{"formula": "bare β-Si3N4(0001)", "case": "reaction SiH3* → SiH2* + H* (further dissociation; following SiH3(NiPr2) → SiH3* + NiPr2*; the grafted Si is bonded to one N of the surface), cell area 1.50 nm²", "xc": "r2SCAN+rVV10", "theoretical gap between the highest occupied and lowest unoccupied levels of the unreacted thin slab (surface states included) [eV]": 2.61, "theoretical transition-state bandgap of the thin slab with surface states included [eV]": 2.32, "theoretical electronic gap of the thin slab model with its surface states after reaction and before any product desorbs [eV]": 2.07}
{"formula": "Si(110), with one H on each top Si atom", "case": "etch step (*Si)(*SiH)2Si• + SF4(g) → (*Si)(*SiH)2SiF + SF3(g) (the dangling bond taking F from SF4), 1.25 nm² cell", "xc": "HSE06-D3(BJ)//r2SCAN+rVV10", "remark": "its k-points omit Γ, so the gap may be too wide", "theoretical gap between the highest occupied and lowest unoccupied levels of the thin slab before reaction, including surface states [eV]": 1.57, "E_HOMO (slab, before reaction, vs. vacuum) [eV]": -5.28, "slab LUMO energy vs. vacuum before the reaction step [eV]": -3.71, "theoretical transition-state bandgap of the thin slab with surface states [eV]": 1.58}
{"formula": "(101) surface of α-cristobalite SiO2 with 4.9 Q³ silanols per nm²", "case": "reaction Si-O-H* + SiH(NMe2)3 → Si-O-SiH(NMe2)2* + HNMe2 (next cycle's ligand exchange; following O-H* + SiCl4 → O-SiCl3* + HCl and then O-SiCl3* + H2O → O-SiCl2(OH)* + HCl and then O-SiCl2(OH)* + H2O → O-SiCl(OH)2* + HCl and then O-SiCl(OH)2* + H2O → O-Si(OH)3* + HCl; the grafted Si is bonded to one O of the surface), cell area 1.63 nm²", "xc": "HSE06-D3(BJ)//r2SCAN+rVV10", "theoretical gap between the highest occupied and lowest unoccupied levels of the unreacted thin slab (surface states included) [eV]": 7.65, "pre-reaction HOMO level of the slab relative to E_vac [eV]": -8.90, "energy of the slab's lowest unoccupied state relative to the vacuum level before reaction [eV]": -1.25, "theoretical post-reaction bandgap of the thin slab with surface states included and any volatile product desorbed [eV]": 4.76, "position of the slab's highest filled level on the vacuum scale following the reaction and release of any volatile product [eV]": -6.06, "slab LUMO energy relative to vacuum after the reaction step (any gaseous product removed) [eV]": -1.29}
{"formula": "pristine GaAs(110)", "case": "etch step *GaF + HF(g) → *GaF-F + H (on 1 As) (HF splitting its H-F bond; once the site has reacted with 1 HF), cell area 1.35 nm²", "xc": "HSE06-D3(BJ)//r2SCAN+rVV10", "remark": "its k-points omit Γ, so the gap may be too wide", "theoretical gap between the highest occupied and lowest unoccupied levels of the thin slab before reaction, including surface states [eV]": 2.07, "E_HOMO (slab, before reaction, vs. vacuum) [eV]": -5.92, "slab LUMO energy vs. vacuum before the reaction step [eV]": -3.85}
{"formula": "Cl-terminated Si0.5Ge0.5(100)-(2×1) with one Cl per dimer atom", "case": "etch step (*Si)2SiCl2 + HCl(g) → (*Si)SiCl3 + *SiH (HCl breaking the Si-Si back bond; once the site has reacted with 1 HCl), Si site with initial bond lengths Si–Cl 2.06 and 2.07 Å, Si–Si 2.36 and 2.38 Å, cleavage of the 2.38 Å bond, 1.22 nm² surface cell", "xc": "HSE06-D3(BJ)//r2SCAN+rVV10", "remark": "includes the strain of a crowded layer; its k-points omit Γ, so the gap may be too wide; one random arrangement of the alloy; other bonds change too", "theoretical transition-state bandgap of the thin slab with surface states [eV]": 1.83}
{"formula": "(100) face of germanium in the 2×1 reconstruction, with each dimer passivated by one OH and one H and OH confined to one side of the row", "case": "etch step (*Ge)2(*GeH)Ge(OH) + HCl(g) → (*Ge)(*GeH)GeCl(OH) + *GeH (HCl breaking the Ge-Ge back bond), Ge centre, initial d(Ge–O) = 1.80 Å, d(Ge–Ge) = 2.44, 2.45, 2.52 Å, breaking the bond initially 2.45 Å long, 1.28 nm² cell", "xc": "HSE06-D3(BJ)//r2SCAN+rVV10", "remark": "its k-points omit Γ, so the gap may be too wide", "theoretical gap between the highest occupied and lowest unoccupied levels of the thin slab before reaction, including surface states [eV]": 1.77, "E_HOMO (slab, before reaction, vs. vacuum) [eV]": -5.32, "slab LUMO energy vs. vacuum before the reaction step [eV]": -3.55, "theoretical post-reaction thin-slab bandgap (products adsorbed, surface states included) [eV]": 1.77}
{"formula": "otherwise H-covered AlN(0001)", "case": "reaction N2H4(g) + C2H5* → N2H3* + C2H6(g) (exchange with a surface group; the molecule's H atom bonds to the surface group's C atom, and the rest of the molecule stays on the surface) at a surface Al atom, H on three top atoms in four, a neighbouring Al bears H, 1.00 nm² cell", "xc": "HSE06-D3(BJ)//r2SCAN+rVV10", "remark": "its k-points omit Γ, so the gap may be too wide; the surface rearranged as it relaxed", "theoretical gap between the highest occupied and lowest unoccupied levels of the unreacted thin slab (surface states included) [eV]": 4.79, "pre-reaction HOMO level of the slab relative to E_vac [eV]": -7.87, "energy of the slab's lowest unoccupied state relative to the vacuum level before reaction [eV]": -3.08, "theoretical transition-state bandgap of the thin slab with surface states included [eV]": 4.21, "theoretical post-reaction bandgap of the thin slab with surface states included and any volatile product desorbed [eV]": 4.43, "position of the slab's highest filled level on the vacuum scale following the reaction and release of any volatile product [eV]": -7.13}
{"formula": "amorphous Si2N2O with 1.7 × 10¹⁴ NH2/cm², 3.4 × 10¹⁴ OH/cm² and 3.4 × 10¹⁴ NH/cm²", "case": "etch step (*NH)(*O)Si(OH)2 + H2O(g) → (*O)Si(OH)3 + *NH2 (H2O breaking the Si-N back bond, with a neighbouring group of the surface as the proton's relay; once the site has reacted with 1 H2O), scission of the 1.71 Å bond at the Si with starting bonds Si-O 1.62, 1.63, 1.66 Å and Si-N 1.71 Å, in-plane cell area 1.18 nm²", "xc": "r2SCAN+rVV10", "remark": "its edge-sharing tetrahedra may be unusually reactive; one patch of a glass that a learned potential made; one site of one small amorphous model; the surface is metastable, as it has a lower form", "theoretical post-reaction thin-slab bandgap (products adsorbed, surface states included) [eV]": 4.24}
{"formula": "bare a-Al2O3", "case": "etch step *Al + *OH + HBr(g) → *Al-Br + H2O(g) (HBr turning OH into H2O; once the site has reacted with 1 HBr), at a site with one Al that starts bonded to O at 1.78, O at 1.78, O at 1.86, O at 1.89 and O at 1.90 Å, 1.11 nm² cell", "xc": "HSE06-D3(BJ)//r2SCAN+rVV10", "remark": "one patch of a glass that a learned potential made", "theoretical gap between the highest occupied and lowest unoccupied levels of the thin slab before reaction, including surface states [eV]": 4.83, "E_HOMO (slab, before reaction, vs. vacuum) [eV]": -7.75, "slab LUMO energy vs. vacuum before the reaction step [eV]": -2.92, "theoretical transition-state bandgap of the thin slab with surface states [eV]": 4.85, "theoretical HOMO–LUMO gap of the thin slab after the step (including surface states, any gaseous product removed) [eV]": 4.85, "highest occupied eigenvalue of the reacted slab, referenced to the vacuum level, with no gas-phase products present [eV]": -7.92}